Crystal & Space group & System & Method & Remark & Result \\
\hline
Ir(111) (clean) & - & band of the wag of CH2 bonded to C and Ir (mixed with the rock of CH3 bonded to C; one mode per cell) at the reacting site after the step ZnEt2 → ZnEt* + Et*, cell area 1.0 nm² & GGA-PBEsol & such values missed their lab check in r2SCAN+rVV10; the product may have lower forms & harmonic vibrational frequency 1100 cm⁻¹ \\
bare α-Al2O3(0001) & - & surface Al atom (bonded to 3 O, and to Cl of the adsorbate; 0.5 Å above the adsorbate-free surface's top heavy atom; one of 2 alike) beside reacted SiCl2 (split into Si (on O) and 2 × Cl (on Al)), coverage 0.73 per nm² & PBEsol ΔSCF on r2SCAN+rVV10 geometries & its lab check passed, but had no case like this; other products may be lower & Al 2p3/2 binding energy shift relative to the substrate peak -0.23 eV \\
rutile germanium oxide & - & substitutional Rh on the Ge site (RhGe), charge +1, spin 1, approx. D2h & DD-PBE0 on HSE06 geometries & - & summed spin population Σρ(Ge) -0.01 electrons; summed spin population Σρ(O) 0.92 electrons; summed spin population Σρ(Rh) 1.09 electrons \\
single Ag atom adsorbed on monolayer 1T-PtS$_2$ & - & - & rev-vdW-DF2 & the same calculation in r2SCAN+rVV10 missed its lab check on barriers & lowest hopping diffusion barrier 0.170 eV \\
amorphous In-Ga oxide (In:Ga = 1:2) & - & O atom (bonded to 1 In and 2 Ga; 2.93 Å from the defect) at an O vacancy holding two H (charge +2; as one H on metal and a hydroxyl; the missing O was bonded to 1 In and 2 Ga; nearest metals Ga at 1.9 Å, In at 2.2 Å, Ga at 2.5 Å, Ga at 2.8 Å and Ga at 3.6 Å) & LAK on r2SCAN geometries & such values missed their lab check; a learned potential made the glass & ¹⁷O quadrupolar coupling constant C_Q 4.73 MHz \\
cubic boron monoarsenide & F-43m, #216 & substitutional Pd on the B site (PdB) & r²SCAN & - & net atomic charge of Pd from Bader analysis, defect charge state +1 -0.23 e; net atomic charge of Pd from Bader analysis, defect charge state 0 -0.31 e; net atomic charge of Pd from Bader analysis, defect charge state -1 -0.40 e \\
h-boron nitride & - & vacancy-Si pair (VB–SiB), at the measured lattice, charge -1, spin 1/2, about C1 symmetry, nucleus: Si with 4 N at 1.64 to 1.92 Å, part of the defect, 4.01 Å from the atom with the most spin & HSE06 & the isotropic part lacks core polarization & isotropic HFCC of ²⁹Si 0.52 MHz; anisotropic ²⁹Si hyperfine constant b (A∥ = a + 2b) 0.31 MHz \\
monoclinic HfO$_2$(001) after fluorination, with 7.6 F atoms/nm² in bridge sites & - & surface Hf atom (bonded to 4 O and 2 F, and to O of the adsorbate; 1.1 Å below the adsorbate-free surface's top heavy atom) beside adsorbed atomic O, adsorbate coverage of 0.95 per nm² & r2SCAN on r2SCAN+rVV10 geometries & one of several forms of this termination; the surface is metastable, as it has a lower form & ground-state q$_{Bader}$(Hf) 2.67 e; Bader charge of Hf with the core hole (hole charge included) 2.84 e \\
single Sb atom adsorbed on monolayer 1T-PtSe$_2$ & - & - & GGA-PBEsol & not checked against measurements & adatom adsorption energy E$_{ads}$ (gas-phase atom as zero, negative if bound) -1.512 eV \\
bare Cu2O(111) & - & C atom (in C5H8N2; bonded to 3 H and N; one of 2 alike) of reacted 1,3-dimethylimidazol-2-ylidene (turned into C5H8N2O (with O from the slab, with no bond to the surface)), coverage 0.81 per nm² & r2SCAN on r2SCAN+rVV10 geometries & another termination may be more stable; the surface is metastable, as it has a lower form; includes a rearrangement of the slab; other products may be lower & ground-state q$_{Bader}$(C) 0.37 e; Bader charge of C with the core hole (hole charge included) -0.75 e; number of electrons gained by the adsorbate on core-hole formation from Bader analysis, which overestimates the charge transfer 0.15 \\
reaction Hf(cyclo[CCHCHCHCH])(CH3)2(Cp)* → Hf(CH3)2(Cp)* + cyclo[CCHCHCHCH]* on Si-terminated HfSi(210) (axes b < c < a) & - & - & harmonic transition-state theory on RPBE//rev-vdW-DF2 & - & base-10 logarithm of the per-site reverse rate constant in s⁻¹ at 300 °C and unit coverages 0.5 \\
homogeneous gas-phase protolytic reaction between SiH$_2$I$_2$ and CH$_3$CH(CH$_3$)OH producing SiHI$_2$OCH(CH$_3$)$_2$ and H$_2$ & - & - & r2SCAN-D4//ωB97X-D3(BJ) & - & ΔH$_r$(T = 298 K) -108.0 kJ mol⁻¹ \\
WCl$_6$* dissociation into WCl$_5$* and Cl* on the Si-terminated (112) surface of tetragonal WSi$_2$ with 18.5 preadsorbed W atoms per nm² & - & surface cell area 1.24 nm² & optB88-vdW//rev-vdW-DF2 & the same calculation in rev-vdW-DF2 missed its lab check on clean surfaces' barriers; the layer is metastable; only an estimate, as no saddle converged & TS energy vs. gas-phase reactant -5.61 eV \\
interstitial Au in amorphous La$_2$O$_3$ & - & q = 0, ensemble mean over amorphous models, lowest-energy site in each & r2SCAN+rVV10 on r2SCAN geometries & not checked against measurements; a learned potential made the glass; charge or spin leaves the guest in some cells; the glass settled further in some cells & insertion energy relative to bulk Au 2.05 eV; dissolution energy with respect to a free Au atom -1.77 eV \\
bulk ZrF4 & C2/c & etch reaction ZrF4(s) + 4 CH3COOH(g) → Zr(CH3COO)4(g) + 4 HF(g) & RPBE//r2SCAN+rVV10 & only r2SCAN+rVV10 has a lab check's verdict & overall energy of reaction per atom etched 1.91 eV \\
adsorbed MoO$_2$Cl$_2$ on tetragonal MoSi$_2$(112) (Si termination, 7.3 H/nm² preadsorbed) & - & surface cell area 1.24 nm² & r2SCAN+rVV10//rev-vdW-DF2 & the same calculation in rev-vdW-DF2 missed its lab check on clean surfaces; the surface itself rearranges; the layer rearranges into a higher form than its reference, and a lower one may exist; an adsorbed state may be short-lived; it may split as it lands & surface binding energy of the adsorbate, E$_b$ (negative if bound) -3.47 eV; adsorption energy difference from the bare surface (positive if weaker) -0.22 eV \\